Relaxed structures from a DFT study of a free-standing 0.69 nm thick (100) film of NbAs (I41md); 4 atomic layers, with 2.4 O atoms/nm² adsorbed in an ordered layer on the top face

They can include metastable forms, forms that only their symmetry keeps from distorting, and reference structures, such as a clean host or a free molecule. Many lattices were held, and may come from another functional.

A film (8 As, 8 Nb and 1 O atoms), relaxed in PBEsol:
17
Lattice="3.4692 0 0 0 11.7848 0 0 0 20.2" pbc="T T F"
As 1.73 1.427 7.346
As 3.466 9.895 7.257
Nb 3.465 3.304 7.876
Nb 1.731 5.714 7.983
Nb 3.465 0.088 8.82
Nb 1.731 8.97 9.054
As 3.466 6.985 9.387
As 1.73 3.93 9.634
As 1.73 0.921 10.632
As 3.466 9.987 10.664
Nb 3.464 2.873 11.253
Nb 1.731 6.125 11.32
O 3.464 4.847 11.776
Nb 1.731 9.169 12.335
Nb 3.464 0.094 12.378
As 3.466 7.348 12.957
As 1.73 1.982 13.214

A film (8 As, 8 Nb and 1 O atoms), relaxed in PBEsol:
17
Lattice="3.4692 0 0 0 11.7848 0 0 0 20.2" pbc="T T F"
As 3.464 9.979 7.334
As 1.73 1.258 7.514
Nb 1.732 5.458 7.79
Nb 3.464 3.139 7.913
Nb 1.731 8.824 8.939
Nb 3.465 0.068 9.072
As 3.467 6.789 9.18
As 1.73 3.888 9.693
As 3.466 9.743 10.606
As 1.73 0.812 11.002
Nb 1.732 6.094 11.092
Nb 3.465 2.782 11.207
Nb 1.732 9.046 12.397
Nb 3.464 11.369 12.47
As 3.467 7.141 12.749
As 1.73 4.131 12.809
O 1.725 3.94 14.463

A film (8 As, 8 Nb and 1 O atoms), relaxed in PBEsol:
17
Lattice="3.4692 0 0 0 11.7848 0 0 0 20.2" pbc="T T F"
As 3.46 9.925 7.39
As 1.728 1.268 7.478
Nb 1.732 5.498 7.728
Nb 3.463 3.175 7.767
Nb 3.463 0.069 9.033
Nb 1.73 8.793 9.039
As 3.466 6.759 9.182
As 1.729 3.843 9.561
As 3.466 9.803 10.677
As 1.73 0.905 10.974
Nb 1.732 5.944 11.087
Nb 3.465 2.905 11.219
Nb 1.732 8.94 12.412
As 3.466 7.106 12.616
Nb 3.465 11.576 12.632
As 1.733 4.055 12.832
O 0 11.755 14.37

A film (8 As, 8 Nb and 1 O atoms), relaxed in PBEsol:
17
Lattice="3.4692 0 0 0 11.7848 0 0 0 20.2" pbc="T T F"
As 0.014 10.111 7.393
As 1.804 1.191 7.542
Nb 1.758 5.394 7.713
Nb 0.076 3.109 7.828
Nb 1.733 8.865 8.926
As 0.012 6.812 9.054
Nb 0.067 0.132 9.225
As 1.824 3.807 9.624
As 3.457 9.726 10.616
Nb 1.717 6.011 10.91
As 1.816 0.922 11.171
Nb 0.113 2.979 11.331
Nb 1.693 8.963 12.368
Nb 0.111 11.246 12.551
As 3.46 6.943 12.72
O 0.074 3.409 13.238
As 1.305 4.842 13.322

A film (8 As, 8 Nb and 1 O atoms), relaxed in PBEsol:
17
Lattice="3.4692 0 0 0 11.7848 0 0 0 20.2" pbc="T T F"
As 3.448 10.097 7.324
As 1.714 1.367 7.487
Nb 3.448 3.279 7.731
Nb 1.714 5.613 7.65
Nb 1.714 8.934 8.914
Nb 3.448 0.184 9.073
As 3.448 6.881 9.109
As 1.714 3.992 9.51
As 3.448 9.832 10.606
As 1.714 1.036 10.948
Nb 1.714 6.096 11.027
Nb 3.448 3.083 11.174
Nb 1.714 9.133 12.378
Nb 3.448 11.43 12.527
As 3.448 7.193 12.667
As 1.714 4.238 12.798
O 1.714 10.912 13.519

A film (8 As, 8 Nb and 1 O atoms, net moment 0.3 μB), relaxed in r2SCAN:
17
Lattice="3.4692 0 0 0 11.7848 0 0 0 20.2" pbc="T T F"
As 3.448 10.077 7.292
As 1.714 1.361 7.414
Nb 1.714 5.602 7.617
Nb 3.448 3.294 7.681
Nb 1.714 8.953 8.908
Nb 3.448 0.174 9.026
As 3.448 6.888 9.097
As 1.714 3.999 9.493
As 3.448 9.859 10.625
As 1.714 1.031 10.955
Nb 1.714 6.079 11.065
Nb 3.448 3.083 11.177
Nb 1.714 9.141 12.41
Nb 3.448 11.44 12.568
As 3.448 7.196 12.718
As 1.714 4.203 12.821
O 1.714 10.92 13.573
